Crystal	Symmetry	Case	Functional	Remark	Electron affinity [eV]	observed
Cu2GeHgS3Se	Cm	(010) face, 3.9 Å thick film	r²SCAN	-	4.77	-
GeSiSn2	Ama2	(100) face, H-passivated thin film, t = 8.5 Å	optB88-vdW	-	3.86	-
Lu2Te3	Fddd	(010) surface, 11.9 Å film	GGA-PBEsol	-	4.38	-
SrFeO2Cl	C2/m	(110) surface, 10.8 Å film	HSE	not the ground state	2.89	-
alpha-gallia	-	(0001) face, 6.7 Å thick film	PBEsol+D3	-	3.90	Ga2O3 (C2/m): electron affinity 4 eV (approximate)
AsCuGeS	R3m	(11-20) face, 9.6 Å thick film	GGA-PBEsol	-	4.81	-
Ga2NAs	R3m	(11-20) surface, 5.4 Å film	LDA	-	4.85	-
F2HfO6P2	P-3m1	atomically thin sheet, 1-layer slab	r2SCAN+D3(BJ)	-	2.73	-
CoF6Pt	R-3	(10-10) face, 5.8 Å thick film	r²SCAN	-	8.00	-
GeIrSe	P2_1	(100) face, 11.2 Å thick film	HSE12s	-	4.95	-
AlBaHSn	-	thin (11-20)-oriented layer, thickness t ≈ 11 Å (ordered-cell indices), Cl substitution at the outermost H sites	WC	-	3.52	-
AsCdCs	P4/nmm	(100) face, 13.8 Å thick film	r²SCAN	-	2.19	-
As3B2In2P	Cm	(010) face, 7.5 Å thick film	GGA-PBEsol	-	4.15	-
Br5Li3Tl2	C2/m	(010) face, 8.3 Å thick film	GGA-PBEsol	-	2.66	-
Cl3K2Tl	Immm	(001) face, 13.3 Å thick film	r2SCAN+D3(BJ)-ATM	-	0.92	-
F6Na2Th	P-31m	(11-20) face, 11.3 Å thick film	HSE12+SOC	-	1.08	-